| Formula | Case | Functional | Remark | h_P above the clean-surface top atomic plane [Å] | d_min(P–Mo) [Å] | Bader net atomic charge Q(P) [e] |
|---|---|---|---|---|---|---|
| TS for inward diffusion of P at Mo(111) | 1.9 phosphorus atoms per square nanometre, between its most stable site on the surface and its most stable site 2.15 to 4.3 Å down | rev-vdW-DF2 | run without spin, though it may be magnetic; the saddle leads to a state with a displaced host atom | -4.17 | 2.20 | -0.88 |